At the DFT (LDA) level, Au5Bi intermetallic (P2/m, #10) shows a formation energy of 0.06 eV per atom.

At the PET-OMat-S (machine-learned potential) level, NaSbTe2 (Fdd2, #43) shows a volume of 33.7 Å³ per atom.

According to DFT (LDA), Zr2MnS4 (Fd-3m) (no spin) has a density of states within about 0.4 eV of the Fermi level of 1.162 states/eV per atom.

At the hybrid DFT (HSE06) level, ZnSnGePAs (P1, #1) (+2% biaxial strain in the (001) plane, other dimensions held) shows a calculated band gap of 0.44 eV.

According to r2SCAN+rVV10, Ge2Bi2S5 (P-3m1, #164) (+2.4% biaxial strain in the (0001) plane, other dimensions held) has a calculated smallest direct gap of 0.872 eV.

According to PET-MAD-S 1.6 (machine-learned potential), Ga3BNAs3 (Cm) has a lowest optical phonon at the zone centre (negative if imaginary) of 68.78 cm⁻¹.

At the DFT-PBEsol level, Cd4Mn6TeS3Se6 (Pm) shows a largest spin moment on one atom of 4.315 μB.

According to DFT (r2SCAN), MgCd2WN4 (I-42m) has a volume of 14.5 Å³ per atom.

According to SevenNet-0 (machine-learned potential), CoCu intermetallic (C2, #5) has a formation energy of 0.14 eV per atom.

At the PET-MAD-S 1.6 (machine-learned potential) level, the rubidium calcium magnesium antimonide Rb2CaMgSb2 (Ima2, #46) shows a volume of 37.3 Å³ per atom.

At the hybrid DFT (HSE06) level, Fr2AsOF5 (I4mm, #107) (at 4.5 GPa) shows a calculated smallest direct gap of 5.374 eV and a hole mass (harmonic mean over directions) of 1.710 m_e.

At the PET-MAD-S 1.6 (machine-learned potential) level, Rh4CuZnGa2 (P4/mmm) (P4/mmm order with 67% unlike pairs) shows a volume of 13.2 Å³ per atom.

According to DFT-PBEsol, the potassium lanthanum titanium oxide KLaTi2O6 (Fm-3m, #225) (remark: without LO-TO splitting) has a highest zone-center phonon of 836 cm⁻¹.

At the DFT-PBEsol level, PdNi4 intermetallic (C2/m, #12) shows a volume of 11.3 Å³ per atom.

At the DFT-PBEsol level, PbGe2SeTe2 (I4/mmm, #139) shows a shear modulus (Hill average) of 18.93 GPa, a Young's modulus (Hill average) of 50.84 GPa, an elastic constant C11 of 105.4 GPa, an elastic constant C12 of 57.26 GPa and an elastic constant C13 of 2.77 GPa.

At the DFT (r2SCAN) level, Ti9Al3C2N (P-3m1, #164) (-2.4% biaxial strain in the (10-10) plane) shows a density of states within about 0.4 eV of the Fermi level of 0.705 states/eV per atom, an energy relative to the unstrained cell of 15.77 meV/atom and a mean in-plane stress, positive in tension of -7.500 GPa.